{"compound": "uncovered MgO (100) crystal face", "system": "etch step CF3I(g) → CF3 (on 2 Mg and 1 O) + I (on 2 Mg) (CF3I breaking its C-I bond), 1.41 nm² surface cell", "method": "r2SCAN+rVV10", "remark": "charges from the smooth valence density", "q_Bader(reacting Mg) at the TS [e]": 1.67, "q_Bader(reacting O) at the TS [e]": -1.32, "q_Bader(reacting C) at the TS [e]": 1.92, "q_Bader(reacting I) at the TS [e]": -0.36}